We ran DFT-r2SCAN on HfInRbF6 in P-31c and found that its mean Bader charge on rubidium atoms is 0.92 e, its mean Bader charge on indium atoms is 0.96 e, its mean Bader charge on hafnium atoms is 2.89 e and its mean Bader charge on fluorine atoms is -0.79 e.
When Au3ZnGa in P21/m is calculated with DFT-r2SCAN, the unscreened Drude ħω_p is 6.69 eV, the unscreened plasma energy (minimum over polarisation directions) is 5.68 eV, the position of the lowest plasmon resonance is 11.78 eV, the plasmonic quality factor −ε_1/ε_2 at 633 nm is 1.1, the total solar absorptance of an opaque surface is 22 % and the luminous transmittance T_lum for a 10 nm thin film is 20 %.